First-principles data

When Sc3Br2ClI6 (space group Cm, #8) is calculated with LDA (remark: doubtful: it includes the strain energy of another functional's geometry), the ΔH_mix relative to ScBrI2 (Cm) and ScClI2 (Cm) is 0.052 meV atom⁻¹.